DFT results

[r2SCAN+rVV10] amorphous SiO2 with 4.1 OH per nm², band of the torsion of OH bonded to Si (one mode per cell) at the reacting site before the step O-H* + O-MoOCl3* → (O)2MoOCl2* + HCl (earlier: MoOCl4 binds at O-H and loses Cl as HCl), 1.5 nm² cell (remark: not checked against measurements; one small patch, and a learned potential made the glass; less sure, as it couples to atoms that were held): infrared intensity (per cell, field normal to the surface) = 19 km/mol
[DFT-PBEsol] hydroxylated (-111)-oriented monoclinic HfO2 surface with 2.3 × 10¹⁴ terminal and 2.3 × 10¹⁴ bridging OH per cm², band of the antisymmetric Si-Cl stretch of Cl bonded to Hf and Si (mixed with the antisymmetric Hf-O stretch of O bonded to three Hf and Si; antisymmetric Hf-O stretch of OH bonded to two Hf; one mode per cell) at the reacting site after the step O-H* + SiCl4 → O-SiCl3* + HCl, 1.3 nm² cell (remark: not checked against measurements; the product may have lower forms; less sure, as it couples to atoms that were held): infrared intensity (per cell, field normal to the surface) = 0.0 km/mol
[r2SCAN+rVV10] β-Si3N4(0001) with 6.0 NH2 and 6.0 NH per nm², band of the symmetric C-H stretch of CH3 bonded to N (3 modes per cell) at the reacting site before the step N-Hf(NH2)(NMe2)2* + NH3 → N-Hf(NH2)2(NMe2)* + HNMe2 (earlier: Hf(NMe2)4 binds at N-H and loses NMe2 as HNMe2, then NH3 replaces the grafted group's NMe2 with NH2, releasing HNMe2), 1.5 nm² cell (remark: not checked against measurements): infrared intensity (per cell, field normal to the surface) = 74 km/mol
[DFT-PBEsol] otherwise H-covered Si(110), band of the bend of GeH bonded to Si (one mode per cell) at the reacting site after the step GeH3* → GeH* + H2(g) (at two bonded surface atoms (Si-GeH3 and Si-H)), 1.3 nm² cell (remark: not checked against measurements; the product may have lower forms): infrared intensity (per cell, field normal to the surface) = 0.9 km/mol
[r2SCAN+rVV10] amorphous InGaZnO4 surface with 6.9 OH groups per nm², band of the O-H stretch of hydrogen-bonded OH bonded to In and Zn (one mode per cell) at the reacting site after the step O-H* + O-AlMe2* → (O)2AlMe* + CH4 (earlier: AlMe3 monomer binds at O-H and loses Me as CH4), 1.2 nm² cell (remark: not checked against measurements; one small patch, and a learned potential made the glass; noisy force constants; the product may have lower forms): infrared intensity (per cell, field normal to the surface) = 8.4 km/mol
[DFT-PBEsol] AlN(10-10) with all Al on-top sites singly occupied by NH2 and all N on-top sites by H, band of the Hf-Cl stretch of Cl bonded to Hf (one mode per cell) at the reacting site after the step N-H* + HfCl4 → N-HfCl3* + HCl, 0.9 nm² cell (remark: not checked against measurements; the product may have lower forms; less sure, as it couples to atoms that were held; rough, from few k-points): infrared intensity (per cell, summed over both in-plane directions) = 17 km/mol